Computed values

formula & case & functional & remark & average static permittivity ⟨εs⟩ & static εr (E ∥ a) & total (electronic + ionic) dielectric constant along b & c-axis static dielectric constant \\
\hline
perovskite cell of 8 SrZrO₃ units with co-substitution of 1 Sr by La and 1 O by N & 0 K clamped monodomain response, lowest-energy atomic arrangement found, zero-stress geometry in Pm, axes apc ≤ bpc ≤ cpc & r²SCAN+rVV10 with PBEsol's Born charges and ε∞ & this method missed its lab check; the cell is polar, so this may be a frozen ferroelectric's response & 36.2 & 35.5 & 34.7 & 38.5 \\